Computed values

HSE run on BaIrO2 [Cmcm] finished: largest unsigned sphere-projected magnetic moment among iridium sites = 0.25 μ_B